Computed values

formula & symmetry & case & functional & remark & result \\
\hline
trigonal Ga$_{2}$Al$_{4}$P$_{3}$Sb$_{3}$ & No. 156 & - & r2SCAN meta-GGA & without LO-TO splitting & highest Γ-point phonon frequency 442 cm⁻¹ \\
tetragonal Ti$_{6}$IrPd & No. 139 & - & PET-OMat-S (machine-learned potential) & - & atomic volume 16 A^3/atom \\
Hf5Zn & P4/mmm & - & DFT (PBEsol) & - & density of states within about 0.4 eV of the Fermi energy 1.094 states/eV per atom \\
cubic ScPtPdIn & No. 216 & -2.4% biaxial strain parallel to (111) & DFT (PBEsol) & - & atomic volume 17 A^3/atom \\
Hf3ZrSe8 & P2/m & - & DFT (PBEsol) & - & E$_{form}$ -1.2 eV per atom \\
BaSrCd4In2Ga2 & Amm2 & - & DFT-LDA & - & density of states within about 0.2 eV of the Fermi energy 0.390 states/eV per atom \\
trigonal BaAg$_{2}$SeTe & No. 156 & - & r2SCAN meta-GGA & - & E$_{form}$ -1.0 eV per atom \\
trigonal CsAgHfF$_{6}$ & No. 149 & - & DFT (PBEsol) & - & elastic stiffness constant C$_{33}$ 19.46 GPa; elastic stiffness constant C$_{44}$ 8.34 GPa; Hill-averaged Poisson ratio 0.372; polycrystalline P-wave velocity 2.478 km s⁻¹; polycrystalline shear wave velocity 1.120 km s⁻¹; Debye temperature Θ$_{D}$ from the average sound velocity 134.8 K \\
orthorhombic VRuCoPt & No. 47 & - & DFT (PBEsol) & - & density of states within about 0.4 eV of the Fermi energy 0.838 states/eV per atom; frequency of the highest optical mode at Γ in the computed cell 281.7 cm⁻¹ \\
rhombohedral ordered Sn$_{0.5}$Ge$_{0.5}$ & No. 166 & +2% biaxial (0001) strain at constant perpendicular cell length & DFT-LDA & - & density of states within about 0.2 eV of the Fermi energy 0.195 states/eV per atom; avg. Fermi velocity v$_{F}$ 5.118 10⁵ m/s \\
hexagonal KInO$_{2}$ & No. 194 & +1% biaxial strain parallel to (11$\bar{2}$0) & MACE-MPA-0 (machine-learned potential) & without LO-TO splitting & highest Γ-point phonon frequency 479 cm⁻¹ \\
trigonal Pt$_{9}$Al$_{2}$Sn & No. 164 & - & PET-OMat-S (machine-learned potential) & - & atomic volume 16 A^3/atom \\